Within PET-OMAD-S (machine-learned potential), WGa3Al3O12 (space group R3) is found to have a lowest optical phonon at the zone centre (negative if imaginary) of 150.1 cm⁻¹. ZnPdAl2 (space group Fm-3m) was studied in revPBE, where its lowest optical phonon at the zone centre (negative if imaginary) equals 76.85 cm⁻¹.